| formula | case | theory | remark | result |
|---|---|---|---|---|
| Si(OH)₃-SiH₃ + HO₂⁻ (aqueous Si–Si cleavage, O–O bond retained, Si cluster model) | 3 added explicit waters, c(etchant) = 1 mol/L, along the associative path | ωB97M-V/SMD//B3LYP-D4 | this method missed its lab check | electronic energy of the product complex relative to the separated reactants -155.6 kJ/mol |
| LaF₃(0001) slab | ligand transfer F* + TiCl4 → Cl* + TiFCl3, which hands Cl to a top La atom (originally bonded to 9 F), A = 1.33 nm² per surface cell | r2SCAN+rVV10 | other bonds change too | length of the new Cl-La bond in the product 2.92 Å |